* monoclinic ZrO2, substitutional Se on the O site (SeO), charge +3, spin 1/2, on the O site with 3 Zr at a mean 2.09 Å, about C1 symmetry, nucleus: Zr with 7 O at 2.03 to 2.30 Å and 1 Se at 3.54 Å, 3.54 Å from the atom with the most spin: PBEsol on HSE06 geometries (remark: this charge is never the stable one; the isotropic part is numerically unsure by about 3 MHz; the isotropic part lacks core polarization) ⁹¹Zr isotropic hyperfine coupling constant -5.00 MHz
* hydroxylated α-cristobalite SiO2(101) (single silanols, 4.9 OH/nm²), reaction Y-O-H* + InMe3 → Y-O-InMe2* + CH4 (next cycle's ligand exchange; following O-H* + YCp3 → O-Y(C5H5)2* + CpH and then O-Y(C5H5)2* + H2O → O-Y(C5H5)(OH)* + CpH and then O-Y(C5H5)(OH)* + H2O → O-Y(OH)2* + CpH; the grafted Y is bonded to three O and one OH of the surface), lateral cell size 1.63 nm²: transition-state theory on HSE06-D3(BJ)//r²SCAN+rVV10 (remark: r2SCAN+rVV10 missed its lab check on barriers; a surface group had already gained or lost an atom, unlike in the equation; the reference surface relaxed to a lower form; the starting fragment isn't quite the equation's) base-10 logarithm of the forward reaction rate (s⁻¹ per vacant site) for the gaseous reactant at 1 Torr and 200 °C -0.9, base-10 logarithm of the forward reaction rate (s⁻¹ per vacant site) for the gaseous reactant at 1 Torr and 300 °C -0.8, base-10 logarithm of the forward reaction rate (s⁻¹ per vacant site) for the gaseous reactant at 1 Torr and 400 °C -0.8, log10(k_f/s⁻¹) at 100 °C starting from the adsorbed pre-reaction complex -2.7, log10(k_f/s⁻¹) at 200 °C starting from the adsorbed pre-reaction complex 0.7, log10(k_f/s⁻¹) at 300 °C starting from the adsorbed pre-reaction complex 2.8